Calculations on rhombohedral ZnCo2O4 (R3m, #160) with r2SCAN yield a density ρ of 6.12 g cm⁻³, a decomposition energy (negative if stable) of 108 meV per atom and a cohesion energy of 4.58 eV per atom.